DFT results

According to r²SCAN, Zr<sub>3</sub>IrCoNiAl<sub>3</sub> (#189) has a calculated density of 7.551 g/cm^3, a mean NN distance of 2.583 Å, a unit-cell parameter a of 7.030 Å and a unit-cell edge length c of 6.827 Å.
At the HSE06 level, In<sub>5</sub>AlP<sub>3</sub>Sb<sub>3</sub> (#38) (+0.8% uniaxial strain along [010]) shows a calculated E<sub>g</sub> of 0.00 eV.
According to SevenNet-l3i5 (machine-learned potential), Sr<sub>3</sub>Sc<sub>2</sub>O<sub>5</sub>Te (#123) has a cell volume per atom of 17.9 A^3/atom.
At the r2SCAN+rVV10 level, Ge4SeTe3 (Pm) (+1.6% uniaxial strain along [100], other dimensions held) (remark: doubtful: the cells may differ in a second way, such as a distortion that only some of them made, so their differences needn't come from the stated change) shows an electron effective mass m* of 0.16 m_e.